{"formula": "GaCuNb4C2", "sg": "P-6m2, #187", "xc": "r2SCAN", "volume per atom [Å³/atom]": 14}
{"formula": "AlGaNP", "sg": "Pmn21, #31", "xc": "r2SCAN", "ΔHf [eV/atom]": -0.6}